| crystal | symmetry | case | theory | remark | result |
|---|---|---|---|---|---|
| Ge5S4Te | I-4m2 | - | DFT (PBEsol) | - | DOS near E_F (about ±0.2 eV) 0.368 states/eV per atom |
| orthorhombic ZrTa2Ge2Si4 | C222 | - | AM05 | - | DOS near E_F (about ±0.2 eV) 0.215 states/eV per atom |
| orthorhombic Sc2Co2MnRuGe4 | C222 | - | DFT (PBEsol) | not the ground state | DOS near E_F (about ±0.2 eV) 0.692 states/eV per atom; spin polarization near the Fermi level -28.52 %; VRH shear modulus G 49.45 GPa; aggregate Young's modulus Y (VRH) 133.2 GPa; highest spin moment of any atom 1.930 Bohr magnetons; ν_VRH 0.346 |
| β-MoB | - | -0.5% biaxial strain in the (010) plane | DFT (PBEsol) | - | DOS near E_F (about ±0.2 eV) 0.446 states/eV per atom; average v_F 5.962 10⁵ m/s; strain energy per atom 0.944 meV atom⁻¹; mean in-plane stress (negative in compression) -3.001 GPa |
| orthorhombic TlCu2Bi | Pmmn | - | r²SCAN+SOC | - | DOS near E_F (about ±0.2 eV) 0.370 states/eV per atom |
| tetragonal Zr4AgAl3 | I4/mmm | - | HISS | - | DOS near E_F (about ±0.2 eV) 0.637 states/eV per atom |
| orthorhombic WTiNb2C4 | Pmm2 | - | hybrid DFT (HSE06) | - | DOS near E_F (about ±0.2 eV) 0.331 states/eV per atom |
| orthorhombic PbPtO4 | Cmmm | - | hybrid DFT (HSE06) | - | DOS near E_F (about ±0.2 eV) 0.046 states/eV per atom |
| monoclinic NbZn | P2_1/m | - | hybrid DFT (HSE06) | - | DOS near E_F (about ±0.2 eV) 0.478 states/eV per atom |
| rhombohedral Sc2InC | R-3m | - | DFT (PBEsol) | - | DOS near E_F (about ±0.2 eV) 0.547 states/eV per atom; average v_F 3.333 10⁵ m/s; Drude ħω_p (rms average over x, y and z) 3.350 eV; bare in-plane plasma frequency ω_p,ab 3.993 eV; c-axis unscreened plasma energy 1.336 eV; ρ_0λ averaged over transport directions 24.59 10⁻¹⁶ Ω m² |
| Hf2Ta2CN3 | Cmmm | - | DFT (PBEsol) | - | DOS near E_F (about ±0.2 eV) 0.327 states/eV per atom; VRH shear modulus G 170.4 GPa; aggregate Young's modulus Y (VRH) 430.0 GPa; ν_VRH 0.261; longitudinal sound speed in the polycrystalline material 6.043 km s⁻¹; isotropic aggregate V_S 3.434 km s⁻¹ |
| hexagonal Mg3Ir2PtIn3 | P-62m | - | DFT (r2SCAN) | - | DOS near E_F (about ±0.2 eV) 0.414 states/eV per atom |